| crystal | symmetry | case | functional | ⁶⁹Ga quadrupolar coupling constant C_Q [MHz] | Voronoi atomic spin population ρ [electrons] |
|---|---|---|---|---|---|
| beta-gallium oxide | C2/m, monoclinic | substitutional beryllium on the gallium site next to substitutional hafnium on the gallium site, charge +1, spin 1/2, on the Ga site with 4 O at a mean 1.84 Å and the Ga site with 6 O at a mean 2.00 Å, about C1 symmetry, nucleus: Ga with 4 O at 1.83 to 1.88 Å, 3.35 Å from the atom with the most spin | DD-PBE0 on HSE06 geometries | 21.9 | 0.000 |
| wurtzite gallium nitride | P63mc, hexagonal | substitutional magnesium on the gallium site next to substitutional phosphorus on the nitrogen site, charge 0, spin 1/2, about C3v symmetry, nucleus: Ga with 4 N at 1.93 to 1.98 Å, 4.92 Å from the atom with the most spin, mean of 3 alike | r²SCAN on HSE06 geometries | 8.85 | 0.004 |